compound; symmetry; case; method; result; measured
InKOSe; Pmm2; uniaxial strain ∥ [100]: -2.4%; PBEsol; "lattice constant a 3.498 Å; b 4.173 Å; c-axis lattice parameter 6.907 Å; ρ_calc 4.100 g/cm3; mean nearest-neighbour distance 2.349 Å; minimum distance from In to its nearest neighbors 2.112 Å"; -
AgAsClNi; R3m; under an applied pressure of 10 GPa; PBEsol; "lattice constant a 3.091 Å; c-axis lattice parameter 22.54 Å; ρ_calc 7.400 g/cm3; mean nearest-neighbour distance 2.346 Å; minimum distance from As to its nearest neighbors 2.280 Å; largest As–ligand distance in the first coordination shell 2.419 Å"; -
BaSrTi2S6; P-6m2; -; PBE; "lattice constant a 6.708 Å; c-axis lattice parameter 5.816 Å; ρ_calc 3.759 g/cm3; mean nearest-neighbour distance 2.615 Å"; -
ordered PdTe0.5Se1.5; P21; (010) in-plane biaxial strain of +2.4%; PBEsol; "lattice constant a 6.407 Å; b 6.100 Å; c-axis lattice parameter 6.418 Å; ρ_calc 7.644 g/cm3; mean nearest-neighbour distance 2.537 Å; minimum distance from Se to its nearest neighbors 2.473 Å"; -
AgAu3In; P3m1; -; LDA; "lattice constant a 4.476 Å; c-axis lattice parameter 5.557 Å; ρ_calc 14.01 g/cm3; mean nearest-neighbour distance 2.703 Å; minimum distance from Au to its nearest neighbors 2.676 Å; largest Au–ligand distance in the first coordination shell 3.165 Å"; -
Mo2W5; C2/m; (010) in-plane biaxial strain of -2.4%; PBE; "lattice constant a 9.308 Å; b 4.588 Å; c-axis lattice parameter 5.150 Å; ρ_calc 16.86 g/cm3; mean nearest-neighbour distance 2.684 Å; minimum distance from Mo to its nearest neighbors 2.680 Å"; -
ordered W0.25Mo0.75O3; Pm; (001) in-plane biaxial strain of +4.5%; rev-vdW-DF2; "lattice constant a 4.043 Å; b 3.889 Å; c-axis lattice parameter 13.32 Å; ρ_calc 5.261 g/cm3; mean nearest-neighbour distance 1.790 Å; minimum distance from Mo to its nearest neighbors 1.684 Å"; -
β-AlGaO3; -; uniaxial strain ∥ [010]: -1.5%; PBE; "lattice constant a 12.38 Å; b 2.981 Å; c-axis lattice parameter 5.763 Å; ρ_calc 4.643 g/cm3; mean nearest-neighbour distance 1.816 Å; minimum distance from Ga to its nearest neighbors 1.946 Å"; -
ordered Hg0.5Zn0.5S; P3m1; (0001) in-plane biaxial strain of -3%; LDA; "lattice constant a 3.789 Å; c-axis lattice parameter 33.45 Å; ρ_calc 6.590 g/cm3; mean nearest-neighbour distance 2.348 Å; minimum distance from Hg to its nearest neighbors 2.434 Å; largest Hg–ligand distance in the first coordination shell 2.500 Å"; -
NbO4V; Cmmm; (100) in-plane biaxial strain of -0.5%; PBE; "lattice constant a 6.635 Å; b 6.698 Å; c-axis lattice parameter 2.986 Å; ρ_calc 5.201 g/cm3; mean nearest-neighbour distance 1.996 Å; minimum distance from Nb to its nearest neighbors 2.007 Å"; -
Ge2MnS14Tm6; P3; -; PBE; "lattice constant a 9.620 Å; c-axis lattice parameter 5.953 Å"; -
Cd2MgSeTe2; P3m1; uniaxial strain ∥ [1-100]: -2.4%; PBEsol; "lattice constant a 4.406 Å; c-axis lattice parameter 10.98 Å; ρ_calc 5.154 g/cm3; mean nearest-neighbour distance 2.705 Å; largest Se–ligand distance in the first coordination shell 2.653 Å; ⟨ε⊥⟩ 0.861 %"; -
wurtzite MnN; -; -; PBEsol; "lattice constant a 2.911 Å; c-axis lattice parameter 5.175 Å; ρ_calc 6.031 g/cm3; mean nearest-neighbour distance 1.832 Å; minimum Mn–neighbor distance d_min 1.832 Å"; -
1T-Se2Sn; P-3m1; -; PBE+D3(BJ); "lattice constant a 3.841 Å; c-axis lattice parameter 6.008 Å; ρ_calc 5.984 g/cm3; mean nearest-neighbour distance 2.731 Å; minimum Sn–neighbor distance d_min 2.731 Å"; a = 3.81, c = 6.14 Å (single crystal), density = 6.01 g/cm³ (trigonal)
ordered Mg0.5Zn0.5Se; R-3m; under an applied pressure of 1.5 GPa; PBE; "lattice constant a 3.822 Å; c-axis lattice parameter 18.70 Å; ρ_calc 5.213 g/cm3; mean nearest-neighbour distance 2.688 Å; minimum distance from Mg to its nearest neighbors 2.730 Å; largest Mg–ligand distance in the first coordination shell 2.730 Å"; -
CaSn3O4; -; sheet; PBE; "lattice constant a 4.281 Å; b 7.274 Å; mean nearest-neighbour distance 2.194 Å; z_max − z_min of the atomic positions 2.226 Å; minimum distance from O to its nearest neighbors 2.121 Å; largest O–ligand distance in the first coordination shell 2.330 Å"; -
ordered Ta0.75Nb0.25Ru; I4/mmm; under an applied pressure of 8 GPa; PBE; "lattice constant a 4.291 Å; c-axis lattice parameter 13.52 Å; ρ_calc 13.88 g/cm3; mean nearest-neighbour distance 2.702 Å; minimum distance from Ru to its nearest neighbors 2.674 Å; largest Ru–ligand distance in the first coordination shell 3.197 Å"; -
ordered Mg0.5Zn0.5O; P3m1; (0001) in-plane biaxial strain of -1.5%; PBEsol; "lattice constant a 3.218 Å; c-axis lattice parameter 5.214 Å; ρ_calc 4.320 g/cm3; mean nearest-neighbour distance 1.962 Å; minimum distance from O to its nearest neighbors 1.952 Å; largest O–ligand distance in the first coordination shell 1.980 Å"; -
wurtzite GaSb; -; under an applied pressure of 4 GPa; PBEsol; "lattice constant a 4.210 Å; c-axis lattice parameter 6.947 Å; ρ_calc 5.963 g/cm3; mean nearest-neighbour distance 2.585 Å; minimum distance from Sb to its nearest neighbors 2.585 Å; largest Sb–ligand distance in the first coordination shell 2.595 Å"; GaSb (cubic, F-43m) at ambient pressure: density = 5.613 g/cm³ (298 K)
PdInSn2; P-3m1; -; PBEsol; "lattice constant a 4.475 Å; c-axis lattice parameter 5.422 Å; ρ_calc 8.100 g/cm3; mean nearest-neighbour distance 2.745 Å; minimum distance from Pd to its nearest neighbors 2.711 Å; largest Pd–ligand distance in the first coordination shell 2.779 Å"; -
MgTe3Zn2; Imm2; (001) in-plane biaxial strain of +1%; r2SCAN; "lattice constant a 4.437 Å; b 13.36 Å; c-axis lattice parameter 6.179 Å; ρ_calc 4.878 g/cm3; mean nearest-neighbour distance 2.677 Å; minimum distance from Mg to its nearest neighbors 2.777 Å"; -
CdCl6Pt; R-3m; -; rev-vdW-DF2; "lattice constant a 10.96 Å; c-axis lattice parameter 6.648 Å; ρ_calc 3.749 g/cm3; mean nearest-neighbour distance 2.383 Å"; -
TaW3S4Se4; P3m1; -0.5% uniaxial strain along [1-100]; PBE+D3(BJ); "lattice constant a 3.242 Å; c-axis lattice parameter 24.82 Å; ρ_calc 8.625 g/cm3; mean nearest-neighbour distance 2.472 Å; minimum distance from Ta to its nearest neighbors 2.451 Å; largest Ta–ligand distance in the first coordination shell 2.456 Å"; -
Al2NP; P-6m2; -; PBE+D3(BJ); "lattice constant a 3.604 Å; c-axis lattice parameter 6.838 Å; ρ_calc 2.136 g/cm3; mean nearest-neighbour distance 2.081 Å"; -